According to HSE06 with spin–orbit coupling, In0.4375Al0.5625As/In0.8125Ga0.1875P on In0.8125Ga0.1875P(001) has a conduction band offset (In$_{0.8125}$Ga$_{0.1875}$P relative to In$_{0.4375}$Al$_{0.5625}$As) of -0.268 eV, a valence band offset (In$_{0.4375}$Al$_{0.5625}$As relative to In$_{0.8125}$Ga$_{0.1875}$P) of 0.182 eV, a calculated band gap of In$_{0.4375}$Al$_{0.5625}$As of 1.613 eV and a calculated band gap of In$_{0.8125}$Ga$_{0.1875}$P of 1.527 eV.
According to HSE06 with spin–orbit coupling, ZnS0.8125Te0.1875/Hg0.1875Zn0.6875Cd0.125S on GaAs(001) has a conduction band offset (Hg$_{0.1875}$Zn$_{0.6875}$Cd$_{0.125}$S relative to ZnS$_{0.8125}$Te$_{0.1875}$) of -0.587 eV, a valence band offset (ZnS$_{0.8125}$Te$_{0.1875}$ relative to Hg$_{0.1875}$Zn$_{0.6875}$Cd$_{0.125}$S) of 0.522 eV, a calculated band gap of ZnS$_{0.8125}$Te$_{0.1875}$ of 2.313 eV and a calculated band gap of Hg$_{0.1875}$Zn$_{0.6875}$Cd$_{0.125}$S of 2.248 eV.
At the HSE06 with spin–orbit coupling level, an AlGaP (Al fraction 0.75)/AlGaP (Al fraction 0.4375) heterostructure, (001) orientation, at the in-plane lattice constant of GaP shows a conduction band offset (Al$_{0.4375}$Ga$_{0.5625}$P relative to Al$_{0.75}$Ga$_{0.25}$P) of 0.193 eV, a valence band offset (Al$_{0.75}$Ga$_{0.25}$P relative to Al$_{0.4375}$Ga$_{0.5625}$P) of -0.183 eV, a calculated band gap of Al$_{0.75}$Ga$_{0.25}$P of 2.206 eV and a calculated band gap of Al$_{0.4375}$Ga$_{0.5625}$P of 2.216 eV.
According to HSE06 with spin–orbit coupling, an Al$_{0.25}$Ga$_{0.75}$As$_{0.4375}$P$_{0.5625}$/GaAsP (P fraction 0.8125) heterostructure, (001) orientation, at the in-plane lattice constant of Al$_{0.8125}$Ga$_{0.1875}$P has a conduction band offset (GaAs$_{0.1875}$P$_{0.8125}$ relative to Al$_{0.25}$Ga$_{0.75}$As$_{0.4375}$P$_{0.5625}$) of 0.131 eV, a valence band offset (Al$_{0.25}$Ga$_{0.75}$As$_{0.4375}$P$_{0.5625}$ relative to GaAs$_{0.1875}$P$_{0.8125}$) of 0.046 eV, a calculated band gap of Al$_{0.25}$Ga$_{0.75}$As$_{0.4375}$P$_{0.5625}$ of 1.913 eV and a calculated band gap of GaAs$_{0.1875}$P$_{0.8125}$ of 2.090 eV.
At the HSE06 with spin–orbit coupling level, a SiGe (Ge fraction 0.875)/Al$_{0.625}$Ga$_{0.375}$As$_{0.875}$P$_{0.125}$ heterostructure, (110) orientation, at the in-plane lattice constant of Ge (remark: this method failed a lab check: barrier for electrons) shows a conduction band offset (Al$_{0.625}$Ga$_{0.375}$As$_{0.875}$P$_{0.125}$ relative to Si$_{0.125}$Ge$_{0.875}$) of 0.213 eV.
At the HSE06 with spin–orbit coupling level, Al0.3125Ga0.6875N/GaN on GaN(0001) shows a conduction band offset (GaN relative to Al$_{0.3125}$Ga$_{0.6875}$N) of -0.333 eV, a calculated band gap of Al$_{0.3125}$Ga$_{0.6875}$N of 3.795 eV and a calculated band gap of GaN of 3.223 eV.
According to HSE06 with spin–orbit coupling, an Al$_{0.375}$Ga$_{0.625}$As$_{0.8125}$Sb$_{0.1875}$/GaAsSb (Sb fraction 0.3125) heterostructure, (001) orientation, at the in-plane lattice constant of GaAs has a conduction band offset (GaAs$_{0.6875}$Sb$_{0.3125}$ relative to Al$_{0.375}$Ga$_{0.625}$As$_{0.8125}$Sb$_{0.1875}$) of -0.230 eV, a valence band offset (Al$_{0.375}$Ga$_{0.625}$As$_{0.8125}$Sb$_{0.1875}$ relative to GaAs$_{0.6875}$Sb$_{0.3125}$) of -0.381 eV, a calculated band gap of Al$_{0.375}$Ga$_{0.625}$As$_{0.8125}$Sb$_{0.1875}$ of 1.520 eV and a calculated band gap of GaAs$_{0.6875}$Sb$_{0.3125}$ of 0.909 eV.
According to a dielectric-dependent hybrid with spin–orbit coupling, La0.5Y0.5Sc0.75In0.25O3/La0.5Y0.5Al0.5Sc0.5O3 on SrTiO3(001) (remark: this method failed a lab check: barrier for electrons) has a conduction band offset (La$_{0.5}$Y$_{0.5}$Al$_{0.5}$Sc$_{0.5}$O$_3$ relative to La$_{0.5}$Y$_{0.5}$Sc$_{0.75}$In$_{0.25}$O$_3$) of -0.136 eV.
At the a dielectric-dependent hybrid with spin–orbit coupling level, the BiAlxSc1−xO3 (x = 0.5)/Ba0.5Ca0.5Hf0.25Ti0.75O3 heterojunction, strained to BiAl0.5Sc0.5O3 (001) (remark: this method failed a lab check: barrier for electrons) shows a conduction band offset (Ba$_{0.5}$Ca$_{0.5}$Hf$_{0.25}$Ti$_{0.75}$O$_3$ relative to BiAl$_{0.5}$Sc$_{0.5}$O$_3$) of -0.801 eV.
At the HSE06 with spin–orbit coupling level, a HgZnS (Hg fraction 0.5)/HgMgS (Hg fraction 0.125) heterostructure, (001) orientation, at the in-plane lattice constant of ZnSe shows a conduction band offset (Hg$_{0.125}$Mg$_{0.875}$S relative to Hg$_{0.5}$Zn$_{0.5}$S) of 0.997 eV, a valence band offset (Hg$_{0.5}$Zn$_{0.5}$S relative to Hg$_{0.125}$Mg$_{0.875}$S) of 0.838 eV, a calculated band gap of Hg$_{0.5}$Zn$_{0.5}$S of 1.580 eV and a calculated band gap of Hg$_{0.125}$Mg$_{0.875}$S of 3.415 eV.
According to a dielectric-dependent hybrid with spin–orbit coupling, β-Al0.5Ga1.5O3/β-Al1.5In0.5O3 on β-Al0.5Ga1.5O3(010) has a conduction band offset (β-Al$_{1.5}$In$_{0.5}$O$_3$ relative to β-Al$_{0.5}$Ga$_{1.5}$O$_3$) of 0.277 eV, a calculated band gap of β-Al$_{0.5}$Ga$_{1.5}$O$_3$ of 5.583 eV and a calculated band gap of β-Al$_{1.5}$In$_{0.5}$O$_3$ of 6.152 eV.
At the a dielectric-dependent hybrid with spin–orbit coupling level, a KNbO$_3$/SrSn$_{0.5}$Ti$_{0.5}$O$_3$ heterostructure, (001) orientation, at the in-plane lattice constant of GdScO$_3$ (remark: this method failed a lab check: barrier for electrons) shows a conduction band offset (SrSn$_{0.5}$Ti$_{0.5}$O$_3$ relative to KNbO$_3$) of 1.961 eV.
According to a dielectric-dependent hybrid with spin–orbit coupling, a β-(Al$_{0.125}$Ga$_{0.875}$)$_2$O$_3$/β-(Al$_{0.75}$Ga$_{0.25}$)$_2$O$_3$ heterostructure, (−201) orientation, at the in-plane lattice constant of β-AlGaO$_3$ has a conduction band offset (β-(Al0.75Ga0.25)2O3 relative to β-(Al0.125Ga0.875)2O3) of 1.089 eV, a calculated band gap of β-(Al0.125Ga0.875)2O3 of 5.458 eV and a calculated band gap of β-(Al0.75Ga0.25)2O3 of 6.933 eV.
At the HSE06 with spin–orbit coupling level, Hg0.6875Cd0.3125S/Zn0.5625Cd0.4375Se on Hg0.25Cd0.75S(001) shows a conduction band offset (Zn$_{0.5625}$Cd$_{0.4375}$Se relative to Hg$_{0.6875}$Cd$_{0.3125}$S) of 1.030 eV, a valence band offset (Hg$_{0.6875}$Cd$_{0.3125}$S relative to Zn$_{0.5625}$Cd$_{0.4375}$Se) of -0.057 eV, a calculated band gap of Hg$_{0.6875}$Cd$_{0.3125}$S of 0.811 eV and a calculated band gap of Zn$_{0.5625}$Cd$_{0.4375}$Se of 1.784 eV.
According to a dielectric-dependent hybrid with spin–orbit coupling, a BaZr$_{0.5}$Sn$_{0.5}$O$_3$/BaZr$_{0.5}$Ge$_{0.5}$O$_3$ heterostructure, (001) orientation, at the in-plane lattice constant of BaZr$_{0.5}$Ge$_{0.5}$O$_3$ (remark: this method failed a lab check: barrier for electrons) has a conduction band offset (BaZr$_{0.5}$Ge$_{0.5}$O$_3$ relative to BaZr$_{0.5}$Sn$_{0.5}$O$_3$) of -0.501 eV.
According to HSE06 with spin–orbit coupling, GaAs/In0.3125Ga0.6875As0.5P0.5 on GaAs(001) has a conduction band offset (In$_{0.3125}$Ga$_{0.6875}$As$_{0.5}$P$_{0.5}$ relative to GaAs) of -0.003 eV, a valence band offset (GaAs relative to In$_{0.3125}$Ga$_{0.6875}$As$_{0.5}$P$_{0.5}$) of 0.158 eV, a calculated band gap of GaAs of 1.304 eV and a calculated band gap of In$_{0.3125}$Ga$_{0.6875}$As$_{0.5}$P$_{0.5}$ of 1.459 eV.
According to HSE06 with spin–orbit coupling, a Si$_{0.625}$Ge$_{0.34375}$Sn$_{0.03125}$/SiGe (Ge fraction 0.75) heterostructure, (001) orientation, at the in-plane lattice constant of Si$_{0.25}$Ge$_{0.75}$ has a conduction band offset (Si$_{0.25}$Ge$_{0.75}$ relative to Si$_{0.625}$Ge$_{0.34375}$Sn$_{0.03125}$) of 0.324 eV, a valence band offset (Si$_{0.625}$Ge$_{0.34375}$Sn$_{0.03125}$ relative to Si$_{0.25}$Ge$_{0.75}$) of -0.201 eV, a calculated band gap of Si$_{0.625}$Ge$_{0.34375}$Sn$_{0.03125}$ of 0.802 eV and a calculated band gap of Si$_{0.25}$Ge$_{0.75}$ of 0.925 eV.
At the HSE06 with spin–orbit coupling level, a CdSSe (Se fraction 0.5625)/Zn$_{0.625}$Cd$_{0.375}$S$_{0.125}$Se$_{0.875}$ heterostructure, (001) orientation, at the in-plane lattice constant of InP shows a conduction band offset (Zn$_{0.625}$Cd$_{0.375}$S$_{0.125}$Se$_{0.875}$ relative to CdS$_{0.4375}$Se$_{0.5625}$) of 0.391 eV, a valence band offset (CdS$_{0.4375}$Se$_{0.5625}$ relative to Zn$_{0.625}$Cd$_{0.375}$S$_{0.125}$Se$_{0.875}$) of -0.162 eV, a calculated band gap of CdS$_{0.4375}$Se$_{0.5625}$ of 1.601 eV and a calculated band gap of Zn$_{0.625}$Cd$_{0.375}$S$_{0.125}$Se$_{0.875}$ of 1.830 eV.
According to a dielectric-dependent hybrid with spin–orbit coupling, K0.5Na0.5SbO3/K0.5Na0.5TaO3 on K0.5Na0.5SbO3(001) (remark: this method failed a lab check: barrier for electrons) has a conduction band offset (K$_{0.5}$Na$_{0.5}$TaO$_3$ relative to K$_{0.5}$Na$_{0.5}$SbO$_3$) of 1.839 eV.
According to HSE06 with spin–orbit coupling, an AlGaN (Al fraction 0.6875)/InAlN (In fraction 0.0625) heterostructure, (0001) orientation, at the in-plane lattice constant of AlN has a conduction band offset (In$_{0.0625}$Al$_{0.9375}$N relative to Al$_{0.6875}$Ga$_{0.3125}$N) of 0.091 eV, a calculated band gap of Al$_{0.6875}$Ga$_{0.3125}$N of 4.797 eV and a calculated band gap of In$_{0.0625}$Al$_{0.9375}$N of 4.974 eV.
At the a dielectric-dependent hybrid with spin–orbit coupling level, a β-AlIn0.25Ga0.75O3/β-(Al0.125Ga0.875)2O3 heterostructure, (001) orientation, at the in-plane lattice constant of β-(Al0.125Ga0.875)2O3 shows a conduction band offset (β-(Al0.125Ga0.875)2O3 relative to β-AlIn0.25Ga0.75O3) of -0.313 eV, a calculated band gap of β-AlIn$_{0.25}$Ga$_{0.75}$O$_3$ of 5.753 eV and a calculated band gap of β-(Al0.125Ga0.875)2O3 of 5.297 eV.
At the HSE06 with spin–orbit coupling level, an In$_{0.0625}$Al$_{0.3125}$Ga$_{0.625}$As/AlGaAs (Al fraction 0.125) heterostructure, (110) orientation, at the in-plane lattice constant of GaAs shows a conduction band offset (Al$_{0.125}$Ga$_{0.875}$As relative to In$_{0.0625}$Al$_{0.3125}$Ga$_{0.625}$As) of -0.146 eV, a valence band offset (In$_{0.0625}$Al$_{0.3125}$Ga$_{0.625}$As relative to Al$_{0.125}$Ga$_{0.875}$As) of -0.069 eV, a calculated band gap of In$_{0.0625}$Al$_{0.3125}$Ga$_{0.625}$As of 1.656 eV and a calculated band gap of Al$_{0.125}$Ga$_{0.875}$As of 1.441 eV.
At the HSE06 with spin–orbit coupling level, an In$_{0.375}$Al$_{0.1875}$Ga$_{0.4375}$Sb/InGaAs (In fraction 0.9375) heterostructure, (001) orientation, at the in-plane lattice constant of AlSb shows a conduction band offset (In$_{0.9375}$Ga$_{0.0625}$As relative to In$_{0.375}$Al$_{0.1875}$Ga$_{0.4375}$Sb) of -0.956 eV, a valence band offset (In$_{0.375}$Al$_{0.1875}$Ga$_{0.4375}$Sb relative to In$_{0.9375}$Ga$_{0.0625}$As) of 0.509 eV, a calculated band gap of In$_{0.375}$Al$_{0.1875}$Ga$_{0.4375}$Sb of 0.592 eV and a calculated band gap of In$_{0.9375}$Ga$_{0.0625}$As of 0.146 eV.
According to HSE06 with spin–orbit coupling, an InGaP (In fraction 0.4375)/GaAs heterostructure, (001) orientation, at the in-plane lattice constant of AlAs$_{0.625}$P$_{0.375}$ has a conduction band offset (GaAs relative to In$_{0.4375}$Ga$_{0.5625}$P) of -0.156 eV, a valence band offset (In$_{0.4375}$Ga$_{0.5625}$P relative to GaAs) of -0.498 eV, a calculated band gap of In$_{0.4375}$Ga$_{0.5625}$P of 2.021 eV and a calculated band gap of GaAs of 1.368 eV.